Simulation summary

Ba4InTaO8 (Cmmm, No. 65) by r2SCAN → static k value 24
Rb2Sn(IO3)6 (R-3) by r2SCAN → static k value 11
Sb2AsS2 (C2/m, No. 12) by r²SCAN and r²SCAN+rVV10 → static k value 87
KSmS2 (R-3m, No. 166) by r²SCAN and r²SCAN+rVV10 → static k value 12
K2MnV2O7 (P-421m, No. 113) by r²SCAN+U and HSE06 → static k value 7
caesium tetrabromocadmate (P21/c, No. 14) by r²SCAN and r²SCAN+rVV10 (remark: has imaginary modes) → static k value 7
GeV2O4F2 (Pnma, No. 62) by r²SCAN+U and HSE06 → static k value 8
YAlTeO6 (P-31c, No. 163) by r2SCAN → static k value 12
Te2Se (R3m, No. 160) by r²SCAN and r²SCAN+rVV10 → static k value 89
paraelectric hexagonal yttrium manganate (P63/mmc, No. 194) by r²SCAN+U and HSE06 → static k value 30; vs expt.: YMnO3 (hexagonal, P63cm): static permittivity = 20 (single crystal)
Cu2Al2Te3S (C2, No. 5) by r²SCAN and r²SCAN+rVV10 → static k value 10
CdZn2Te3 (Cc, No. 9) by r²SCAN and r²SCAN+rVV10 → static k value 10
Cd3TeS2 (Fdd2) by r²SCAN and r²SCAN+rVV10 → static k value 10
strontium selenite (Pnma, No. 62) by r2SCAN → static k value 11
Cs2Te3 (Cmc21, No. 36) by r²SCAN and r²SCAN+rVV10 → static k value 10
Cu2MgF8 (P21/c, No. 14) by r2SCAN → static k value 5
LiDyO2 (Pnma) by r2SCAN → static k value 14
TeO2 (C2/c) by r²SCAN and r²SCAN+rVV10 → static k value 11; vs expt.: TeO2 (P41212): static permittivity = 23.44 (single crystal)
CaCoN3 (C2/m, No. 12) by r²SCAN and HSE06 → static k value 11
hexagonal FeInO3 by r²SCAN+U and HSE06 → static k value 14
Cu2MnTiS4 (I-42m, No. 121) by r²SCAN and HSE06 → static k value 11
ordered Ba3As0.5P1.5 (R3, No. 146) by r²SCAN and r²SCAN+rVV10 → static k value 14
GdPS (Pnma) by r²SCAN and PBEsol → static k value 20
full-Heusler Ba2AuSb by r²SCAN and r²SCAN+rVV10 → static k value 26